LAK ΔSCF on r2SCAN geometries predicts that an O atom (neighbours Ga at 1.92 Å (which has 6 O), Zn at 1.95 Å (4 O), In at 2.04 Å (6 O); 3.36 Å from the defect) at an O vacancy holding two H (charge 0; as two H on metals; the missing O was bonded to 3 In and 1 Zn; nearest metals In at 2.1 Å, In at 2.1 Å, In at 2.1 Å, In at 3.3 Å and In at 3.8 Å) in amorphous phase of In-Ga-Zn-O with 4:1:1 cation stoichiometry (remark: not checked against measurements; a learned potential made the glass; includes a lasting rearrangement of the glass) has an oxygen 1s core-level binding energy minus its mean value in the film without defects of -0.18 eV. r2SCAN+rVV10 gives atomic F adsorbed on TiN(111), with a full layer of O in the places of the next N, and H on one O in three (at an adsorbate coverage of 1.08 per square nanometre) (remark: an idealized termination; a bond of the surface opens) a surface preparation energy (distortion to the adsorption geometry) of 2.63 eV, an interaction energy of adsorbate and substrate frozen in their adsorbed geometries of -6.95 eV, an adsorption energy contribution from nonlocal vdW correlation of 0.05 eV, a ΔE_ZPE on adsorption of 0.05 eV and a maximum harmonic frequency of the adsorbate of 724 cm⁻¹. a collision-limit estimate on PBE0-D3(BJ) predicts that the gas-phase reaction Bi(OMe)3 → Bi(OMe)2 + OMe (remark: not checked against measurements) has an upper-limit estimate of log10(k_∞ / s⁻¹) at T = 200 °C of -8.8, an upper-limit estimate of log10(k_∞ / s⁻¹) at T = 300 °C of -4.0 and an upper-limit estimate of log10(k_∞ / s⁻¹) at T = 400 °C of -0.6. LDA predicts that Mg-Zr co-doped wurtzite AlN with 4.17% Mg and 4.17% Zr on the cation sites (single-domain, fully relaxed Al44Mg2Zr2N48 supercell, one special quasi-random structure) (remark: the same calculation in r2SCAN+rVV10 missed its lab check) has a d33 of 8.1 pm/V, a d31 of -3.2 pm/V, a d15 of -3.4 pm/V and a d33,f of a substrate-clamped film along the c axis of 5.76 pm/V. r2SCAN on r2SCAN+rVV10 geometries predicts that a Sn atom (in C6H18N3Sn; bonded to 3 N, and to Ir of the surface) of reacted Sn(NMe2)4 (split into C6H18N3Sn (on Ir) and C2H6N (on Ir)) on pristine Ir(111) (surface concentration Γ = 0.98 nm⁻²) (remark: other products may be lower) has a Bader atomic charge q(Sn) in the electronic ground state of 1.60 e, a net Bader charge of the core-ionized tin atom, core-hole charge included of 1.67 e and a number of electrons gained by the adsorbate on core-hole formation from Bader analysis, which overestimates the charge transfer of 0.89. r2SCAN + a Boltzmann size-effect model gives C54 titanium digermanide (Fddd) ((011)-oriented top face, current direction [100], single-crystalline, specularity p = 0, setting with a < b < c) (remark: not checked against measurements; its bulk resistivity comes from a calculation that missed its lab check) a square-wire resistivity at 295 K and 5 nm linewidth of 37.3 μΩ-cm, a square-wire resistivity at 295 K and 10 nm linewidth of 25.1 μΩ-cm and a square-wire resistivity at 295 K and 20 nm linewidth of 18.9 μΩ-cm. B3LYP-D4/C-PCM gives the hydrolysis in liquid water of the Si–C linkage of a SiF3-CH3 cluster representing a low-dielectric-constant organosilicate (associative pathway in pure water, 3 extra explicit H2O) (remark: this method missed its lab check) a free energy rise between the two structures that determine the ωB97M-V barrier (25 °C) of 157.4 kJ/mol. rev-vdW-DF2//r2SCAN+rVV10 gives the etch step (*O)2SiF2 + CF2(g) → (*O)SiF2-CF2-*O (CF2 inserting into the Si-O back bond) on α-quartz SiO2(0001) with 9.7 geminal silanols per nm² (1.44 nm² cell) (remark: not checked against measurements) an adsorption energy E_ads before reaction (negative = exothermic) of -0.45 eV, an energy change on forming the product from the separated reactants of -0.28 eV and a reaction energy from separated reactants to product at the most favorable site found of -0.68 eV. rev-vdW-DF2 gives dissociation of adsorbed cyclo[C(CH2CH3)CH2CH2CH2CH2CH] into cyclo[C(CH2CH3)CH2CH2CH2CHCH]* and H* on Mo(321) (remark: not checked against measurements) an energy of reaction with all species adsorbed separately of -0.83 eV. rev-vdW-DF2//r2SCAN+rVV10 gives GaMe3 adsorbed on hydroxylated anatase TiO2(001), with 4.7 terminal OH per nm² (non-dissociative adsorption, θ = 0.78 nm⁻²) (remark: not checked against measurements; the real surface's reconstruction is left out) an adsorption energy (negative if bound) of -0.73 eV. r2SCAN+rVV10 predicts that a vacuum-separated ZrO2 (100) slab containing 8 cation planes and constructed from the tetragonal structure (space group P42/nmc) (Miller indices referred to a 3.6 × 3.6 × 5.2 Å cell, 3 HCl adsorbed per 37 Å² surface cell on each side) (remark: not checked against measurements) has a deviation of the cation interplanar spacing d_1,2 from its bulk value (planes indexed from the surface, averaged over the two film surfaces) of -11.1 %, a deviation of the cation interplanar spacing d_2,3 from its bulk value (planes indexed from the surface, averaged over the two film surfaces) of 6.7 %, a deviation of the cation interplanar spacing d_3,4 from its bulk value (planes indexed from the surface, averaged over the two film surfaces) of -2.3 % and a deviation of the cation interplanar spacing d_4,5 from its bulk value (planes indexed from the surface, averaged over the two film surfaces) of 1.8 %. a collision-limit estimate on PBE0-D3(BJ) predicts that the gas-phase reaction P(iBu)3 → P(iBu)2 + iBu (remark: not checked against measurements) has an upper-limit estimate of log10(k_∞ / s⁻¹) at T = 200 °C of -10.3, an upper-limit estimate of log10(k_∞ / s⁻¹) at T = 300 °C of -4.7 and an upper-limit estimate of log10(k_∞ / s⁻¹) at T = 400 °C of -0.8. a collision-limit estimate on r2SCAN-D4//PBE0-D3(BJ) predicts that the gas-phase reaction AuCl(PH3) → AuCl + PH3 (remark: not checked against measurements) has an upper-limit estimate of log10(k_∞ / s⁻¹) at T = 200 °C of -10.1, an upper-limit estimate of log10(k_∞ / s⁻¹) at T = 300 °C of -5.3 and an upper-limit estimate of log10(k_∞ / s⁻¹) at T = 400 °C of -1.9. RPBE at r2SCAN's lattice predicts that a Si monovacancy adjacent to a F atom occupying an O lattice site (V_Si–F_O) in hafnium orthosilicate (HfSiO4) (I4_1/amd) (charge -3, Cs symmetry, atom: the defect's F, with 2 Hf and 1 O as neighbours) has an Einstein wavenumber ν̃_E in the stiffest direction with the remaining atoms held fixed of 491 cm⁻¹. PBE0-D3(BJ)//ωB97X-D3(BJ) gives gaseous Cu(NMe2)2 (name: bis(dimethylamido)copper) (remark: not checked against measurements; the double hybrid and the other functionals disagree; a ground state's spin is unsure) an adiabatic ionization potential of 6.45 eV. LAK + Boltzmann transport with a constant relaxation time predicts that Ca5Hg3 (I4/mcm) (r2SCAN-optimized geometry) (remark: the same calculation in r2SCAN missed its lab check on Hall coefficients for a constant mean free path) has an ordinary low-field Hall coefficient R_H for B ∥ a at 295 K (negative for electrons) of 0.864 ×10⁻¹⁰ m³/C, an initial slope dρ_H/dB of the ordinary Hall resistivity at 295 K for B ∥ c (negative if electron-like) of -4.69 ×10⁻¹⁰ m³/C and an ordinary R_H at 295 K (low-field limit, directional average, negative if electron-like) of -0.988 ×10⁻¹⁰ m³/C. r²SCAN gives Al substituting for Si at the Σ9 (221)[1-10] symmetric tilt grain boundary in fluorite CoSi2 (one Si atom replaced by solute per 1.27 nm² of GB, 2.8 Å from the boundary plane) (remark: not checked against measurements) an energy of the segregated solute minus that of the solute on a substitutional site in bulk CoSi2 of 0.05 eV. ωB97M-V//ωB97X-D3(BJ) predicts that gaseous BH3(AsH3) (name: (arsine)trihydridoboron) has an As 4p character of the vertically ionized orbital of 38 %, a H 1s character of the vertically ionized orbital of 29 %, a B 2p character of the vertically ionized orbital of 21 %, an As 4s character of the vertically ionized orbital of 6 % and an rms radius of the orbital vacated by ionization without geometry relaxation of 1.8 angstrom. ωB97X-D3(BJ) predicts that gaseous GeS⁻ (doublet, anion of: germanium monosulfide) has a net atomic charge of germanium in the Hirshfeld scheme of -0.39 e, a net atomic charge of sulfur in the Hirshfeld scheme of -0.61 e, a Hirshfeld spin on Ge of 0.81 and a Hirshfeld spin on S of 0.19. r2SCAN+rVV10 gives acetylacetone (enol) adsorbed on hydroxylated bixbyite Y2O3(111), with 3.1 bridging OH per nm² (non-dissociative adsorption, θ = 0.52 nm⁻²) (remark: at best metastable, as a reacted form is lower in r2SCAN+rVV10) an adsorbate net charge from Bader analysis of -0.33 e and an E_vac(after adsorption) − E_vac(before adsorption) of 0.18 eV. B3LYP-D4/C-PCM predicts that the second intermediate in the aqueous cleavage of the Si-N bond of Si(NH2)3-N(SiH3)2 (a cluster model of silicon nitride) by NH2OH (by its O) (3 further explicit waters, etchant at 1 mol/L, associative path; at this point: adduct) has an internuclear distance of the scissile Si–N bond to the leaving group of 1.766 angstrom, a new Si–O bond length of 1.689 angstrom and a ∠(new ligand–central atom–leaving group) of 113 °. scalar-relativistic MP2 gives an isolated pair of neutral Na and Au atoms (lowest electronic state found, head-on collision, by centre-of-mass energy) (remark: not checked against measurements) a classical turning point at 1 eV of 1.822 angstrom, a classical turning point at 3 eV of 1.718 angstrom, a classical turning point at 10 eV of 1.520 angstrom, a classical turning point at 100 eV of 1.016 angstrom, a classical turning point at 300 eV of 0.772 angstrom and a classical turning point at 1000 eV of 0.544 angstrom. r2SCAN-D4//ωB97X-D3(BJ) gives F atom elimination from TeOF4 upon gas-phase electron capture to leave the TeOF3⁻ anion (remark: not checked against measurements) a thermochemical onset at 0 K of -1.39 eV. r2SCAN+rVV10 gives a shorted capacitor of monoclinic (P21/c) ZrO2 (001) between Si-ended CoSi2(001) electrodes (8 cation planes thick, clamped to the polar phase's lattice, twofold axis a along the polar phase's long axis, fluorite-type CoSi2 strained to fit the film, abrupt single-domain model) (remark: not checked against measurements) a minimum in-plane principal strain applied to the electrode to match the film (positive for tension) of -4.7 % and a maximum principal strain of the electrode matched to the film (tensile positive) of -0.7 %. r2SCAN-D4//ωB97X-D3(BJ) gives the gas-phase reaction Ru(tmm)(CO)2 + Si(CH3)(OSiH3)3 → Ru(Si(OSiH3)3)(CH3)(tmm)(CO)2 (second reactant: a molecular model of a methyl; surface modeled: a low-k organosilicate; tmm: trimethylenemethane) (remark: not checked against measurements; the pair has a much lower bound form, so the molecule may stay on the site instead) a molar reaction enthalpy Δ_rH at T = 298 K of -12.4 kJ/mol. PBE0-D3(BJ) predicts that the gas-phase reaction TiCl3(NEt2) → TiCl3 + NEt2 has a Ti-N bond length to the leaving ligand in the reactant of 1.820 angstrom, a cumulative Wiberg-Mayer bond order of the leaving ligand to the remaining fragment of 1.22, a relaxed force constant of the dissociating bond of 397 N/m, a QTAIM charge of the leaving ligand in the reactant of -0.29 e and an electronic dissociation energy to unrelaxed fragments of 344 kJ/mol. HSE06 on r2SCAN+rVV10 geometries predicts that a proton bound to N at the 180° domain wall on (10-10) in wurtzite AlN (the zigzag inversion boundary IDB*, charge +1, one defect per 93 Å² of wall) (remark: not checked against measurements; the defect partly reverses its neighbours; uncorrected for its images' field, which can attract the wall) has an E_bind (defect–wall, positive when attractive) of 0.538 eV and an absolute difference in defect energy between the two domains of 0.000 eV. transition-state theory on ωB97M-V//r2SCAN+rVV10 predicts that the reaction O-H* + Ru(EtCp)2 → O-Ru(EtCp)* + EtCpH (Ru(EtCp)2 = bis(ethylcyclopentadienyl)ruthenium) at a full inhibitor layer of ethanol (bound by EtOH + OH* → C2H5O* + H2O; 5.9 per nm²), less one molecule per cell, on a-HfO2 with an OH site density of 6.7 sites/nm² (A = 1.19 nm², P = 10 Pa) (remark: not checked against measurements; an unconfirmed saddle; one patch of a glass that a learned potential made; with estimated vibrations) has an Arrhenius E_a of the reaction from the adsorbed state at 250 °C of 2.90 eV, a base-10 logarithm of the unimolecular rate constant from the adsorbed state in s⁻¹ at 250 °C of -15.5, a common logarithm of the rate coefficient for the reverse process (per second) at 250 °C of 12.7 and a log10 γ (γ = reaction probability per collision) at 250 °C of -25.8. ωB97M-V//ωB97X-D3(BJ) predicts that gaseous V(O)H2 (name: dihydridooxovanadium) has a ΔE for cation relaxation from the neutral equilibrium structure to a rearranged structure of -2.23 eV and a ΔE_relax (anion, neutral geometry → anion geometry) of -0.81 eV. ωB97M-V without VV10//ωB97X-D3(BJ) gives gaseous GeMe3I (name: iodotrimethylgermane) (remark: not checked against measurements) an isotropic static electronic polarizability of 15.7 Å³. r2SCAN+rVV10 predicts that the reaction Si-O + H2 → Si-H + H-O of one molecule with one Si-O bond in OSG (SiCOH) with one methyl group per three Si atoms (modeled as Si30C10O55H30) (one bond selected for low E_TS, r = 1.62 Å, CN(attacked Si) = 4 O, CN(leaving O) = 2 Si, θ(Si–O–Si) = 122°) (remark: the glass is a bond-switching model) has a zero-point vibrational energy correction for the pre-reactive complex with respect to the separated molecule and glass of 0.02 eV, a zero-point vibrational energy (ZPVE) correction to the saddle-point energy relative to the free molecule and the gas-free glass of 0.11 eV and a zero-point energy correction to the reaction energy (relative to the free gas and the empty glass) of 0.25 eV. rev-vdW-DF2//r2SCAN+rVV10 gives the reaction Ga(OCH3)2* + F* + Si(CH3)3(OCH3)(g) → Ga(OCH3)3* + SiF(CH3)3(g) at a top Ga atom (originally bonded to 3 F and 2 O) on fluorinated β-phase Ga2O3(010) with 11.6 F per square nanometre (1.37 nm² surface cell) (remark: not checked against measurements; a state may be metastable; the surface is metastable, as it has a lower form) a ΔE_uptake of the ligand of -0.40 eV.